Simulation summary

Compound	Symmetry	System	Functional	Result
intermetallic Zr₂Nb₄Fe₇	R3̄m	-	DFT (r2SCAN)	calculated E_g 0.00 eV
Fe9Sn	P-1	-	DFT (r2SCAN)	net spin moment 2.35 μB/atom
FeRuPt2	I4/mmm	-	DFT (r2SCAN)	theoretical density 16.00 g/cm³; cohesive energy per atom 5.70 eV per atom; DOS at E_F 0.72 per eV per atom
Mo₅S₁₆ (molybdenum sulfide)	P1	(001) slab	r²SCAN+rVV10	γ_surf 0.11 J/m²
intermetallic ZrMoGa₃	Cmmm	-	DFT (r2SCAN)	theoretical density 7.76 g/cm³; E_hull (compound itself excluded from the hull) 133 meV atom⁻¹; cohesive energy per atom 4.29 eV per atom; DOS at E_F 0.39 per eV per atom
Bi2O3	P63mc	-	DD-r²SCANH with spin-orbit coupling	difference between the lowest direct and fundamental band gaps (E_dir − E_g) in DD-r2SCANH 0.21 eV
intermetallic Nb₂V₁₀Au₃Hg	Pmmm	(212) slab	DFT (PBEsol)	γ_surf 2.36 J/m²
intermetallic MnNiCu₂Al₄	R3̄m	-	DFT (r2SCAN)	average volume per atom 14.9 Å3/atom
OsSbSe	Pbca	-	r²SCAN+rVV10	formation energy from the elements -0.22 eV per atom
SbSeZn	R3m	-	r²SCAN+D4	formation energy from the elements -0.19 eV per atom
PtAlNbO6	P2/m	-	DFT (r2SCAN)	calculated direct band gap 1.15 eV
Zn₂FeScO₅ (zinc iron scandium oxide)	Pnma	-	r²SCAN+U	net spin moment 0.00 μB/atom